{"compound": "amorphous InGaZnO4 of low density (5.53 g/cm³)", "system": "O atom (bonded to 2 In and 2 Zn at 1.89 to 2.19 Å), defect-free, quenched sample 4", "method": "HSE06 on r2SCAN geometries", "remark": "such values missed their lab check; a learned potential made the glass", "¹⁷O quadrupolar coupling constant C_Q [MHz]": -1.64}